Computed values

thermal Ru ALD (Ru(dmpd)2 + O₂) on Ru(10-11), doses: 10 Pa for 2 s then 100 Pa for 10 s, with 5 s purges, dmpd: 2,4-dimethylpentadienyl by a mean-field microkinetic model on rev-vdW-DF2 (worse than guessing on published processes) (remark: this model missed its lab check; the model has no sink for the precursor's carbon, so any that stays limits growth; saturation is unsure, as dense layers rebuild the surface; no growth of Ru, with solid RuO2 favoured; that may be false, as this functional puts deposition too far uphill) => net Ru growth per cycle (100 °C) 0.00 atoms/nm²